Computed values

Within HSE06@PBE, the (001) beta-Li$_2$SO$_4$ surface (8.0 Å thin film) is found to have a VBM depth below vacuum of 8.34 eV. Within GGA-PBEsol, a neutral F interstitial in Sn3Ge5 (space group R3m) (32-atom cell) is found to have a displacement d$_{max}$ of the most displaced host atom of 0.060 Å. Sn3Ge3Se3Te2S (space group Amm2) was studied in GGA-PBEsol, where its average volume per atom equals 25.4 Å3/atom. Within LDA, the (11-20) LiGaS$_2$ surface (space group P3m1) (11.4 Å thin film) (remark: doubtful: it includes the strain energy of another functional's geometry) is found to have a surface energy of 0.42 J/m². Within GGA-PBEsol, Cr at the Mo position (Cr$_{Mo}$) (4-fold site) in Mo$_5$B$_2$Si (space group I4/mcm) (doped with 5% chromium) is found to have a density of states within about 0.4 eV of the Fermi energy of 0.638 states/eV per atom. Within HSE, YSc2InN4 (space group P2/m) is found to have a theoretical VBM–CBM gap of 1.87 eV. The (100) surface of theta-Al2O3 (space group C2/m) (17.4 Å film) was studied in SevenNet-0 (machine-learned potential), where its surface energy equals 0.59 J/m². When Al2O3 (phase not stated) is measured, the mean surface energy is 0.905 J/m² (face). Within GGA-PBEsol, a neutral missing Cs atom (v$_{Cs}$) in Cs$_4$LiFeBr$_8$ (space group P4/mmm) (28-atom simulation cell, with respect to the elemental phases) is found to have a formation energy of 4.26 eV. Within GGA-PBEsol, Ta3Nb2Si5 (space group Immm) is found to have a density of 8.698 g/cm3, a mean nearest-neighbor separation of 2.548 Å, an a of 3.613 Å, a length of lattice vector b of 5.101 Å, a unit-cell parameter c of 18.01 Å and an average nearest-neighbor distance around Si (CN = 6) of 2.551 Å. The (010) surface of TiTaW2 (space group Cmm2) (4.5 Å film) was studied in SevenNet-0 (machine-learned potential), where its surface energy equals 2.47 J/m². A neutral missing P atom (v$_{P}$) (site 6 of 6) in InGa$_3$Al$_2$P$_6$ (space group P1) (24-atom host supercell) was studied in PBEsol+D3, where its theoretical electronic gap between occupied and empty levels equals 0.000 eV. I at the Te position (I$_{Te}$) (site 1 of 5) in ordered HfSe$_{0.75}$Te$_{1.25}$ (space group P3m1) (1 out of 15) was studied in optB88-vdW (remark: doubtful: the cell isn't fully relaxed), where its energy of substitution equals -0.31 eV. the (111) Pd$_3$Li surface (space group Pm-3m) (6.7 Å thin film) was studied in LDA, where its density of states within about 0.2 eV of the Fermi energy equals 1.151 states/eV per atom. Within GGA-PBEsol, TlInV2O6 (space group R3) is found to have a formation energy of -1.63 eV/atom. A neutral missing Ge atom (v$_{Ge}$) in WGe$_2$ (space group I4/mmm) (48-atom host supercell) was studied in r²SCAN, where its density of states within about 0.4 eV of the Fermi energy equals 0.281 states/eV per atom. the (100) C54 TiGe$_2$ surface (3.7 Å thin film) was studied in GGA-PBEsol, where its WF equals 4.07 eV. RuCuAl2 (space group P4/mmm) was studied in r²SCAN, where its density of states within about 0.4 eV of the Fermi energy equals 0.356 states/eV per atom. the (010) ordered NbAs$_{0.5}$P$_{0.5}$ surface (space group Imm2) (8.5 Å thin film) was studied in GGA-PBE, where its WF equals 4.60 eV. Within LDA, 1T-TaS2 (space group P-3m1) is found to have a density of states within about 0.2 eV of the Fermi energy of 0.470 states/eV per atom and an average electron speed at the Fermi level of 5.554 10⁵ m/s. HfZrNb2N4 (space group Pmm2) was studied in GGA-PBE (remark: doubtful: it includes the strain energy of another functional's geometry), where its enthalpy of mixing ΔH$_{mix}$ from the P3m1 end members ZrNbN$_2$ and HfNbN$_2$ equals 0.537 meV/atom. Within r²SCAN, the (010) ordered Ge$_{0.5}$Si$_{0.5}$O$_2$ surface (space group Cmmm) (12.3 Å thin film) is found to have a CBM depth below vacuum of 4.97 eV. the (10-10) ZrRu$_2$ surface (space group P6$_3$/mmc) (8.9 Å thin film) was studied in r²SCAN, where its theoretical VBM–CBM gap equals 0.00 eV. Experimentally, bulk ZrRu2 (C14, P63/mmc) has a band gap of 0 eV (a metal, no gap). Within LDA, Y$_3$GaSc$_6$N$_{10}$ (space group Pm) (remark: doubtful: it includes the strain energy of another functional's geometry) is found to have an enthalpy of mixing ΔH$_{mix}$ from the C2/m end members Y$_2$Sc$_3$N$_5$ and Ga$_2$Sc$_3$N$_5$ of 24.63 meV/atom. Within GGA-PBEsol, the (001) B1 RbBr surface (10.2 Å thin film) is found to have a surface energy of 0.10 J/m². Within GGA-PBEsol, the (11-20) NiPt surface (space group P-6m2) (5.4 Å thin film) is found to have a magnetic moment of 0.55 μB/atom. the (100) W$_4$BO surface (space group I-4m2) (8.7 Å thin film) was studied in LDA, where its theoretical VBM–CBM gap equals 0.00 eV. Nb at the Ta position (Nb$_{Ta}$) in TaMoC$_2$ (space group P-6m2) (doped with 25% niobium) was studied in LDA, where its density of states within about 0.4 eV of the Fermi energy equals 0.524 states/eV per atom. Within SevenNet-l3i5 (machine-learned potential), Cs$_2$SiF$_6$ (space group Fm-3m) is found to have a formation energy of -3.20 eV/atom. Experiment gives Cs2SiF6 (Fm-3m) a formation enthalpy of -2801 kJ/mol (298 K). Within LDA, the (10-10) surface of wurtzite InSb (space group P63mc) (3.9 Å film) is found to have a surface energy of 0.42 J/m². Hg2TeS (space group P-4m2) was studied in HSE (remark: doubtful: it includes the strain energy of another functional's geometry), where its enthalpy of mixing ΔH$_{mix}$ from the F-43m end members HgTe and HgS equals 33.87 meV/atom. Within GGA-PBEsol, a neutral Ge-on-Si antisite in GeSiC2 (space group P-4m2) (32-atom cell, from the pure elements) (remark: doubtful: it includes the strain energy of another functional's geometry) is found to have a formation energy of 1.18 eV. Zr3TiTe8 (space group P2/m) was studied in GGA-PBE (remark: doubtful: the average over energy may be far from the value at the Fermi level itself, and can even change the other way), where its density of states within about 0.4 eV of the Fermi energy equals 0.376 states/eV per atom.